Calculated properties

- amorphous Ga-Zn-O with Ga:Zn = 5:1, nearest metal to an H on metal at interstitial H (charge -1): DFT (r2SCAN) (remark: such values missed their lab check; a learned potential made the glass; some sites include a lasting rearrangement of the glass; most sites probably have a lower form) mean absolute ⁶⁷Zn quadrupolar coupling constant C_Q over 6 sites where that atom is Zn 17.8 MHz, ⁶⁷Zn NMR quadrupolar coupling magnitude abs(C_Q), lowest of 6 Zn sites 9.2 MHz, greatest magnitude of C_Q = e²qQ/h for ⁶⁷Zn among 6 sites where the species is Zn 25.7 MHz, 1σ scatter of absolute ⁶⁷Zn C_Q values over 6 sites occupied by Zn 5.6 MHz, average absolute value of e²qQ/h (C_Q) for ⁷¹Ga at 26 such sites occupied by gallium 22.3 MHz, lower end of the range of unsigned ⁷¹Ga quadrupole couplings C_Q at 26 such gallium sites 5.2 MHz